{"compound": "ZrCuSi2", "space_group": "P4/nmm", "system": "(100) surface, 5.5 Å film", "method": "DFT (r2SCAN)", "remark": "doubtful: it includes the strain energy of another functional's geometry", "surface energy [J/m2]": 2.03}
{"compound": "BaNbP2O8", "space_group": "P-3m1", "system": "Si substituting for P, 25% Si", "method": "r²SCAN+rVV10", "density of states within about 0.4 eV of the Fermi level [states/eV per atom]": 0.293}
{"compound": "VNb4C5", "system": "film with its surfaces parallel to the (110) planes, ~9 Å slab cut parallel to {321} of the cubic parent structure, with Mo occupying the outermost Nb sites", "method": "hybrid DFT (HSE06)", "work function [eV]": 3.90}
{"compound": "MoNb4", "system": "film with its surfaces parallel to the (110) planes, approximately 10 Å thick, {310} in cubic notation", "method": "hybrid DFT (HSE06)", "work function [eV]": 3.68}
{"compound": "AlAgSTe", "space_group": "#9", "method": "DFT-PBEsol", "mean electron effective mass [m_e]": 0.14}
{"compound": "Pd3K3Rb3SiC5", "space_group": "#157", "system": "pair in the close arrangement", "method": "mBEEF", "remark": "doubtful: it includes the strain energy of another functional's geometry", "interaction energy of the pair (negative for attraction) [eV]": -0.745}
{"compound": "Be3Zn2CdSe3Te3", "space_group": "P31m", "method": "TASK", "mean electron effective mass [m_e]": 0.21}
{"compound": "Ti2CSb", "space_group": "#166", "method": "vdW-DF-cx", "remark": "doubtful: it includes the strain energy of another functional's geometry", "formation energy [eV/atom]": -0.73}
{"compound": "Hf2ZrS2Se4", "space_group": "C2/m", "method": "HSE06+D3", "remark": "doubtful", "mean electron effective mass [m_e]": 0.52}
{"compound": "GaTi3C", "space_group": "#12", "system": "(110)-oriented surface, 11.8 Å slab", "method": "hybrid DFT (HSE06)", "calculated band gap [eV]": 0.00}
{"compound": "CoTl3Cl5", "space_group": "#140", "system": "neutral thallium interstitial (Tl(i)), supercell size: 36 atoms, reference: pure elements", "method": "hybrid DFT (HSE06)", "remark": "doubtful: it includes the strain energy of another functional's geometry", "formation energy [eV]": 1.89}
{"compound": "Zr2Pt3NiSi4", "space_group": "P-4m2", "system": "Zn substituting for Ni, 1 in 4", "method": "DFT (r2SCAN)", "lattice constant a [Å]": 3.845, "lattice constant c [Å]": 10.60, "mean distance from the doped site to its 4 nearest neighbours [Å]": 2.474, "change in volume per atom [%]": 0.643}
{"compound": "In4GaP4Sb", "space_group": "Cm", "method": "DFT (r2SCAN)", "lattice constant a [Å]": 7.271, "lattice constant b [Å]": 4.201, "lattice constant c [Å]": 17.44}
{"compound": "BaAg2BiAs", "space_group": "P4/nmm", "method": "rev-vdW-DF2", "density of states within about 0.4 eV of the Fermi level [states/eV per atom]": 0.272}
{"compound": "In3NiSc4", "space_group": "#123", "method": "r²SCAN+rVV10", "density of states within about 0.4 eV of the Fermi level [states/eV per atom]": 0.530, "spin polarisation near the Fermi level [%]": 21.72, "largest spin moment on one atom [μB]": 0.433}
{"compound": "Ca3Sr2Ba", "space_group": "#123", "system": "(110)-oriented surface, 9.7 Å slab", "method": "DFT (r2SCAN)", "remark": "doubtful: the cells may differ in a second way, such as a distortion that only some of them made, so their differences needn't come from the stated change", "work function [eV]": 2.56}
{"compound": "Rh3IrMg4", "space_group": "#166", "system": "aluminum atom occupying a magnesium lattice site (AlMg) (next to 3 Ir and 5 Rh), 1 of 16 replaced", "method": "mBEEF", "density of states within about 0.4 eV of the Fermi level [states/eV per atom]": 0.623}
{"compound": "ZrSc5N6", "space_group": "#12", "system": "(010)-oriented surface, 4.8 Å slab", "method": "DFT-PBEsol", "work function [eV]": 2.82}
{"compound": "TiN (titanium(III) nitride)", "space_group": "#221", "method": "r²SCAN+rVV10", "density of states within about 0.4 eV of the Fermi level [states/eV per atom]": 0.804}
{"compound": "Ru5TiSi4", "space_group": "#123", "system": "(101)-oriented surface, 5.8 Å slab", "method": "DFT (r2SCAN)", "work function [eV]": 4.34}
{"compound": "Ta5W4Al", "space_group": "P4/mmm", "method": "EAM (force field)", "volume [Å³/atom]": 17.1}
{"compound": "GaIn3P4", "space_group": "#24", "system": "neutral phosphorus-on-indium antisite defect (PIn) (site 2 of 3), 32-atom supercell", "method": "PBEsol+D3(BJ)", "calculated gap between filled and empty levels [eV]": 0.000}
{"compound": "Co2CsS2", "space_group": "#139", "system": "(101)-oriented surface, 7.1 Å slab", "method": "BLYP", "remark": "doubtful: it includes the strain energy of another functional's geometry", "surface energy [J/m2]": 0.34}
{"compound": "CrMo3Nb4", "space_group": "#123", "method": "DFT-PBEsol", "remark": "without LO-TO splitting", "highest zone-center phonon frequency [cm-1]": 277}